Q: What does transition-state theory on HSE06-D3(BJ)//r2SCAN+rVV10 give for the reaction Mo(CO)6 → Mo(CO)5* + CO at a full inhibitor layer of butyl(dimethylamino)dimethylsilane (bound by SiMe2(nBu)(NMe2) + H* → SiC6H15* + C2H7N; 2.1 per nm²) on non-crystalline SiO2 with 4.1 surface OH groups per square nanometer (supercell area 1.45 nm², p_gas = 10 Pa) (remark: not checked against measurements; one patch of a glass that a learned potential made; the slab has a lower form; with estimated vibrations)?
A: The Arrhenius parameter Ea for the rate constant from the adsorbed state at 250 °C is 1.68 eV, the common logarithm of the forward reaction rate coefficient (per second, from the adsorbed state) at 250 °C is -4.1, the log10 of the backward rate constant (s⁻¹) at 250 °C is 8.6 and the log10 of the fraction of impinging molecules that react at 250 °C is -16.6.

Q: What does r2SCAN on r2SCAN+rVV10 geometries give for a Si atom (bonded to N and 3 C; one of 2 alike) of intact adsorbed SiMe3(NHSiMe3) on OH-terminated m-ZrO2(-111) (4.5 bridging OH nm⁻²) (surface coverage 0.75 nm⁻²) (remark: a bond of the surface opens)?
A: The ground-state partial charge on Si from Bader analysis is 2.85 e, the atoms-in-molecules (AIM) charge on Si with the core vacancy present and its charge counted is 2.06 e and the number of electrons gained by the adsorbate on core-hole formation from Bader analysis, which overestimates the charge transfer is 0.12.

Task: estimate the PBEsol on HSE06 geometries result for B on Si's site next to interstitial Cr in diamond cubic Si (space group Fd-3m) (charge 0, spin 5/2, about C3v symmetry, nucleus: Si with 1 B at 2.07 Å and 3 Si at 2.39 Å, 4.31 Å from the atom with the most spin).
Answer: local spin population from Voronoi analysis 0.020 electrons

Q: What does HSE06 on r2SCAN geometries give for an O atom (bonded to 4 In; 3.25 Å from the defect) at an O vacancy holding two H (charge 0; as two H on metals; the missing O was bonded to 2 In, 1 Ga and 1 Zn; nearest metals Ga at 2.2 Å, Zn at 2.2 Å, In at 2.2 Å, In at 2.3 Å and In at 3.6 Å) in a-In–Ga–Zn–O with cation ratio In:Ga:Zn = 10:1:1 (remark: such values missed their lab check; a learned potential made the glass)?
A: The oxygen-17 quadrupolar coupling C_Q is -3.40 MHz.